Simulation summary

Within r2SCAN, LaMg₃Ag₄ [R3̄m] is found to have an average La Bader charge of 1.51 e, an average Mg Bader charge of 1.48 e and an average Ag Bader charge of -1.48 e.
Within r2SCAN, YPt₃P [P4mm] is found to have an average Y Bader charge of 1.90 e, an average Pt Bader charge of -0.65 e and an average P Bader charge of 0.05 e.
Y₆GeAs₂S₃ [C2/m] was studied in r2SCAN, where its average Y Bader charge equals 1.79 e, its average Ge Bader charge equals -2.10 e, its average As Bader charge equals -1.92 e and its average S Bader charge equals -1.59 e.
RbCaBiCl₆ [P3̄1c] was studied in r²SCAN+rVV10, where its average Rb Bader charge equals 0.89 e, its average Ca Bader charge equals 1.60 e, its average Bi Bader charge equals 1.77 e and its average Cl Bader charge equals -0.71 e.
Ac₂Mg₆Si₃ [P6̄2m] was studied in r2SCAN, where its average Ac Bader charge equals 1.53 e and its average Si Bader charge equals -2.90 e.
SrCu₂F₈ [I4̄] was studied in r2SCAN, where its average Sr Bader charge equals 1.78 e, its average Cu Bader charge equals 1.59 e and its average F Bader charge equals -0.62 e.
Hf₆NiRu₅ [Immm] was studied in r2SCAN, where its average Hf Bader charge equals 1.55 e, its average Ni Bader charge equals -1.00 e and its average Ru Bader charge equals -1.66 e.
BaAsSe₃ [P2₁/c] was studied in r²SCAN+rVV10, where its average Ba Bader charge equals 1.49 e, its average As Bader charge equals 0.49 e and its average Se Bader charge equals -0.66 e.
weberite-type Sm₃TaO₇ [C222₁] was studied in r2SCAN, where its average Sm Bader charge equals 2.21 e, its average Ta Bader charge equals 3.03 e and its average O Bader charge equals -1.38 e.
Tl₂SrNb₂O₇ [C2/m] was studied in r²SCAN+rVV10, where its average Tl Bader charge equals 0.75 e, its average Sr Bader charge equals 1.64 e, its average Nb Bader charge equals 2.85 e and its average O Bader charge equals -1.26 e.
Within r2SCAN, CoNi [P-3m1] is found to have an average Co Bader charge of 0.07 e and an average Ni Bader charge of -0.07 e.
Within r²SCAN+rVV10, Sr₂CdSbP [Cmc2₁] is found to have an average Sr Bader charge of 1.42 e, an average Cd Bader charge of 0.23 e, an average Sb Bader charge of -1.50 e and an average P Bader charge of -1.57 e.